Computed values

formula	system	method	remark	one-third of the trace of the ¹⁷O hyperfine tensor [MHz]	smallest-magnitude principal value of the ¹⁷O hyperfine tensor [MHz]	¹⁷O HFC tensor principal value of intermediate magnitude [MHz]	¹⁷O hyperfine coupling A_zz (largest-magnitude principal value) [MHz]
am-InGaZnO4	O atom (neighbours Ga at 1.89 Å (which has 4 O), Ga at 2.08 Å (5 O), In at 2.27 Å (6 O), In at 2.31 Å (4 O); 2.75 Å from the defect) at an O vacancy holding one H (charge 0; as H on metal; the missing O was bonded to 1 In, 1 Ga and 1 Zn; nearest metals Ga at 1.8 Å, Zn at 2.1 Å, In at 2.5 Å, Zn at 2.7 Å and Zn at 3.2 Å)	HSE06 on r²SCAN geometries	not checked against measurements; a learned potential made the glass; it may ionize in a larger cell; this form is never the stable one in HSE06	-86.0	-76.0	-76.0	-107